DFT results

Crystal & System & Theory & Remark & Result \\
\hline
reaction TiCpN* → Ti(Cp)* + N* on N/Ti-terminated TiN(100) & - & optB88-vdW//rev-vdW-DF2 & the same calculation in rev-vdW-DF2 missed its lab check & E$_{TS}$ − E$_{IS}$, with the adsorbed reactant as initial state 3.01 eV \\
AlH(CH$_{3}$)$_{2}$Cl(ads) → AlH(CH$_{3}$)Cl(ads) + CH$_{3}$(ads) on RuAl(100) with Al termination & - & r2SCAN+rVV10//rev-vdW-DF2 & the same calculation in rev-vdW-DF2 missed its lab check; a lower path, on which other bonds change too, may exist & E$_{TS}$ − E$_{IS}$, with the adsorbed reactant as initial state 1.61 eV \\
the reaction B2* → 2 B* on Rh(111) & - & r2SCAN+rVV10//rev-vdW-DF2 & the same calculation in rev-vdW-DF2 missed its lab check; the slab's lower magnetic state isn't used & E$_{TS}$ − E$_{IS}$, with the adsorbed reactant as initial state 0.61 eV \\
reaction Co(Cp)* → Co(cyclo[CCHCHCHCH])* + H* on Si-terminated CoSi2(111) & - & RPBE//rev-vdW-DF2 & - & E$_{TS}$ − E$_{IS}$, with the adsorbed reactant as initial state 2.02 eV \\
CH$_{2}$C* → CHC* + H* on the Si-terminated (10$\bar{1}$1) surface of hexagonal MoSi$_{2}$ & - & r2SCAN+rVV10//rev-vdW-DF2 & the same calculation in rev-vdW-DF2 missed its lab check & E$_{TS}$ − E$_{IS}$, with the adsorbed reactant as initial state 1.39 eV \\
dissociation of adsorbed SiCl into adsorbed Cl and Si on Ni(111) & - & RPBE//rev-vdW-DF2 & - & E$_{TS}$ − E$_{IS}$, with the adsorbed reactant as initial state 0.92 eV \\
Ir(CH$_{2}$CHCH$_{2}$)$_{3}$* dissociation to Ir(CH$_{2}$CHCH$_{2}$)$_{2}$(CH$_{2}$CCH$_{2}$)* + H* at the (211) surface of iridium & - & rev-vdW-DF2 & this method missed its lab check & E$_{TS}$ − E$_{IS}$, with the adsorbed reactant as initial state 1.22 eV; transition-state energy referenced to the vapor-phase reactant -4.30 eV \\
Ru(acac)3* → Ru(CH$_{3}$C(O)CHC(CH$_{2}$)O)(acac)2* + H* on Ru(0001) & acac: acetylacetonate & optB88-vdW//rev-vdW-DF2 & the same calculation in rev-vdW-DF2 missed its lab check; an adsorbed state has a lower form, perhaps behind a barrier & E$_{TS}$ − E$_{IS}$, with the adsorbed reactant as initial state 0.19 eV \\
Al(CH$_{3}$CH(CH$_{2}$)CH$_{3}$)3F* → Al(CH$_{3}$CH(CH$_{2}$)CH$_{3}$)2F* + CH$_{3}$CH(CH$_{2}$)CH$_{3}$* on the Al-terminated Al$_{3}$Ti(110) surface & - & RPBE//rev-vdW-DF2 & an earlier saddle may be higher; only an estimate, as no saddle converged & E$_{TS}$ − E$_{IS}$, with the adsorbed reactant as initial state 0.36 eV \\
the reaction MoF5* → MoF4* + F* on Mo(321) & - & RPBE//rev-vdW-DF2 & it probably has a faster way to split & E$_{TS}$ − E$_{IS}$, with the adsorbed reactant as initial state 0.02 eV; transition-state energy referenced to the vapor-phase reactant -3.23 eV \\
dissociation of Mo(NH$_{3}$)Cl$_{4}$* into MoCl$_{4}$* and NH$_{3}$* on Mo/N-terminated β-Mo$_{2}$N(001) & - & RPBE//rev-vdW-DF2 & only an estimate, as no saddle converged & E$_{TS}$ − E$_{IS}$, with the adsorbed reactant as initial state 0.81 eV \\
elementary step SiCl$_{3}$F* → SiCl$_{2}$F* + Cl* on the Ru/Si-terminated (110) surface of RuSi in the CsCl structure type & - & optB88-vdW//rev-vdW-DF2 & the same calculation in rev-vdW-DF2 missed its lab check; DFT didn't follow the whole path & E$_{TS}$ − E$_{IS}$, with the adsorbed reactant as initial state 0.70 eV; transition-state energy referenced to the vapor-phase reactant 0.20 eV \\